First-principles data

Q: What does r2SCAN meta-GGA give for Se incorporated on the P sublattice (Se<sub>P</sub>) (site 2 of 2) in MgP<sub>2</sub> (#33) (1 out of 16)?
A: The lattice constant a is 9.874 Å, the lattice constant b is 5.360 Å, the lattice constant c is 5.296 Å, the mean distance from the doped site to its 2 nearest neighbours is 2.495 Å and the change in volume per atom is 1.057 %.

Q: What does r2SCAN+D3(BJ) give for a sheet of HfZr2S6 (R-3) (1 layer)?
A: The cleavage energy is 0.3 J/m2.

Task: estimate the LDA (VWN) result for α-Pt<sub>2</sub>Si.
Answer: density of states within about 0.4 eV of the Fermi level 0.274 states/eV per atom

Q: What does r2SCAN meta-GGA give for Sb incorporated on the Se sublattice (Sb<sub>Se</sub>) (site 1 of 2) in Cd<sub>2</sub>HgSeTe<sub>2</sub> (#156) (1 out of 6)?
A: The substitution energy is 2.1 eV.